1. O₆Sc₂Se (space group #150): DFT (r2SCAN) constant-volume specific heat (Cv, 298 K) 0.605 J/g·K
2. BaMg5Bi4 (space group P-3m1): r²SCAN+rVV10 constant-volume specific heat (Cv, 298 K) 0.218 J/g·K
3. LaMnO4 (space group I41/amd): r²SCAN+U constant-volume specific heat (Cv, 298 K) 0.446 J/g·K
4. AgBaSbSr (space group #216): r²SCAN+rVV10 constant-volume specific heat (Cv, 298 K) 0.217 J/g·K